Calculated properties

[DD-r2SCAN] wurtzite AlN in P6₃mc, Ca on the Al site complexed with Ca on the Al site, lowest-energy configuration for each charge state (remark: the spin is unsure; not checked against measurements): transition level ε(+1/0) measured from the VBM = 1.15 eV, linear pressure coefficient of ε(+1/0) − E_VBM = -1 meV/GPa, pressure derivative of the (+1/0) level depth below the conduction-band minimum = 45 meV/GPa
[r²SCAN] α-quartz SiO2 in P3221, Ga on Si's site next to interstitial H, in its lowest form at each charge (remark: the pair may not be bound; not checked against measurements): transition level ε(0/-2) measured from the VBM = 5.58 eV, linear pressure coefficient of ε(0/-2) − E_VBM = 30 meV/GPa, pressure derivative of the (0/-2) level depth below the conduction-band minimum = 63 meV/GPa
[DD-RSH-CAM] InAl₃P₄ in P4̄3m, Cl on the P site, atomically ordered alloy: transition level ε(+2/0) measured from the VBM = 1.74 eV, transition level ε(+2/0) measured down from the CBM = 0.81 eV
[r²SCAN] wurtzite GaN in P6₃mc, S on the N site complexed with Fe on the Ga site, lowest-energy configuration for each charge state (remark: not checked against measurements): transition level ε(+1/0) measured from the VBM = 1.59 eV, linear pressure coefficient of ε(+1/0) − E_VBM = 0 meV/GPa, pressure derivative of the (+1/0) level depth below the conduction-band minimum = 35 meV/GPa
[HSE06] cubic CdTe, Mo interstitial (remark: a lower state may be missing; spin-orbit coupling matters here, and is left out; less sure for a partly filled d or f shell; this method missed its lab check): transition level ε(+2/+1) measured from the VBM = 0.59 eV, transition level ε(+2/+1) measured down from the CBM = 0.98 eV
[r2SCAN with HSE06 band edges] Zn₂SnO₄ in P4₁22, Ag interstitial (remark: a lower state may be missing; less sure for a partly filled d or f shell; the host's gap may be too narrow): transition level ε(+2/+1) measured from the VBM = 1.14 eV, transition level ε(+2/+1) measured down from the CBM = 2.13 eV
[HSE06] diamond cubic Si in Fd-3m, Ge on Si's site next to Zn on Si's site, net spin 1 μB at charge -1 and 0 μB at charge -2: transition level ε(-1/-2) measured from the VBM = 0.68 eV, transition level ε(-1/-2) measured down from the CBM = 0.45 eV
[PBEsol on r2SCAN geometries] interstitial nickel impurity in amorphous hydrogenated silicon-rich nitride (SiN:H, 13% H), averaged over cells with only the lowest-energy site of each counted (remark: not checked against measurements; the glass is a bond-switching model; inside a band): transition level ε(+2/+1) measured from the VBM = -0.16 eV
[DD-r2SCAN] β-Ga₂O₃, O vacancy complexed with C on the O site, at O sites with 3 Ga neighbors (average 1.91 Å) and 4 Ga neighbors (average 2.01 Å), spin moment 1 μB in the +1 charge state and 0 μB in the 0 charge state, with the 0 charge state in a metastable structure (remark: one charge is never the lowest (negative U)): transition level ε(+1/0) measured from the VBM = 4.70 eV, transition level ε(+1/0) measured down from the CBM = 0.84 eV
[r²SCAN] extra Sc atom in amorphous sp²-bonded BN, averaged over cells with only the lowest-energy site of each counted (remark: not checked against measurements; the glass is a bond-switching model; charge or spin leaves the guest in some cells; the guest binds to a flaw of the glass in some cells; inside a band): transition level ε(+3/+2) measured from the VBM = -0.61 eV
[r2SCAN+rVV10 with spin–orbit coupling] Si on Ge's site in free-standing monolayer GeSe (puckered) (remark: an unsure charge correction; such values missed their lab check): transition level ε(+2/+1) measured from the VBM = -0.63 eV, transition level ε(+2/+1) measured down from the CBM = 2.20 eV, ε(+2/+1) − E_vac = -5.60 eV, transition level ε(0/-2) measured from the VBM = 1.70 eV, transition level ε(0/-2) measured down from the CBM = -0.13 eV, ε(0/-2) − E_vac = -3.27 eV
[HISS] bixbyite In₂O₃ in Ia3̄, Re on the In site, In site with 6 O ligands, mean bond length 2.19 Å, net spin moment 0 μB when the charge is +4 and 1 μB when it is +3 (remark: this method missed its lab check): transition level ε(+4/+3) measured from the VBM = 0.89 eV, transition level ε(+4/+3) measured down from the CBM = 2.66 eV
[DD-RSH-CAM] B-Nb₂O₅, Pt interstitial (remark: a lower state may be missing; spin-orbit coupling matters here, and is left out; less sure for a partly filled d or f shell; a charge may not be stable; this method missed its lab check): transition level ε(+5/+4) measured from the VBM = 1.06 eV, transition level ε(+5/+4) measured down from the CBM = 3.75 eV
[G0W0@r2SCAN + r2SCAN relaxation energies] zinc-blende AlP in F-43m, Au on Al's site (remark: spin-orbit coupling matters here, and is left out; less sure for a partly filled d or f shell; not converged with the cell's size; not checked against measurements): transition level ε(-1/-2) measured from the VBM = 1.81 eV
[r2SCAN with HSE06 band edges] HfZrO₄ in P1̄, Pt on the Zr site, atomically ordered alloy (remark: spin-orbit coupling matters here, and is left out; less sure for a partly filled d or f shell; a lower state may be missing; the carriers may be the host's own; a charge may not be stable; the host's gap may be too narrow): transition level ε(+2/+1) measured from the VBM = 0.34 eV, transition level ε(+2/+1) measured down from the CBM = 5.04 eV
[DD-PBE0 on r2SCAN geometries] interstitial Hf in amorphous Si₃N₄, averaged over cells with only the lowest-energy site of each counted (remark: not checked against measurements; a learned potential made the glass; the guest binds to a flaw of the glass in some cells): transition level ε(+4/+2) measured from the VBM = 1.69 eV, transition level ε(+2/0) measured from the VBM = 2.08 eV
[r²SCAN] wurtzite BeO in P63mc, F on O's site, net spin 1 μB at charge -2 and 0 μB at charge -3, in a metastable form at charge -2 (remark: it has rearranged away from the named sites; one charge is never the lowest (negative U); this method missed its lab check): transition level ε(-2/-3) measured from the VBM = 7.61 eV, transition level ε(-2/-3) measured down from the CBM = 0.95 eV
[HSE06] GaAlSb₂ in P4̄m2, Ba on the Ga site, atomically ordered alloy (remark: spin-orbit coupling matters here, and is left out; may be too deep; not checked against measurements): transition level ε(0/-1) measured from the VBM = 0.34 eV, transition level ε(0/-1) measured down from the CBM = 0.75 eV
[dielectric-dependent range-separated hybrid r2SCAN] La substitutional at the Mo site of freestanding single-layer 2H-MoTe₂ (remark: a charge is only barely stable; such values missed their lab check): transition level ε(+1/0) measured from the VBM = 0.07 eV, transition level ε(+1/0) measured down from the CBM = 1.83 eV, ε(+1/0) − E_vac = -5.33 eV
[DD-RSH-CAM] MgAl2O4 spinel in Fd-3m, Cd on Mg's site (remark: the host's gap may be too wide): transition level ε(+1/0) measured from the VBM = 1.50 eV, transition level ε(+1/0) measured down from the CBM = 7.74 eV, transition level ε(0/-1) measured from the VBM = 9.05 eV, transition level ε(0/-1) measured down from the CBM = 0.19 eV
[r²SCAN] cubic Y₂O₃ in Ia3̄, Ge on the Y site complexed with Ge on the Y site, lowest-energy configuration for each charge state (remark: not checked against measurements): transition level ε(0/-2) measured from the VBM = 3.35 eV, linear pressure coefficient of ε(0/-2) − E_VBM = 46 meV/GPa, pressure derivative of the (0/-2) level depth below the conduction-band minimum = -19 meV/GPa
[DD-r2SCAN] monoclinic HfO₂ in P2₁/c, W on the Hf site complexed with La on the Hf site, lowest-energy configuration for each charge state (remark: not checked against measurements): transition level ε(+1/0) measured from the VBM = 3.44 eV, linear pressure coefficient of ε(+1/0) − E_VBM = 4 meV/GPa, pressure derivative of the (+1/0) level depth below the conduction-band minimum = 4 meV/GPa
[HSE06] Ga₇AlAs₈ in F4̄3m, Au on the Ga site, ordered-alloy cell, site 4a, As coordination number 4, mean interatomic distance to these As atoms 2.46 Å (remark: spin-orbit coupling matters here, and is left out; may be too deep; less sure for a partly filled d or f shell; a less sure level): transition level ε(0/-1) measured from the VBM = 0.46 eV, transition level ε(0/-1) measured down from the CBM = 1.03 eV
[HISS] zinc blende GaAs, Zr on the Ga site, total spin moment of 0 μB in the +1 charge state and 1 μB in the 0 charge state (remark: this method missed its lab check): transition level ε(+1/0) measured from the VBM = 1.11 eV, transition level ε(+1/0) measured down from the CBM = 0.61 eV